* a free-standing (100) film of 6 cation layers cut from cubic (Fm-3m) HfO2, with 2 H2O taken up on each face per 25 Å² cell: one-shot HSE06 on r2SCAN+rVV10 orbitals and geometries (remark: not checked against measurements; the film left that phase as it relaxed, and what it became depends on the search; sensitive to the arrangement of H; the k-mesh can miss a band edge) surface ionization potential on the side where the vacuum level lies higher 7.37 eV, lower of the two faces' vacuum levels minus the valence band edge energy 6.15 eV
* surface reaction CH3OH* → CH3* + OH* on Ru(0001) precovered with 1.9 (Cp)/nm², cell cross-section 1.59 nm^2: optB88-vdW//rev-vdW-DF2 (remark: not checked against measurements) energy change of the surface reaction, each species adsorbed on its own -0.80 eV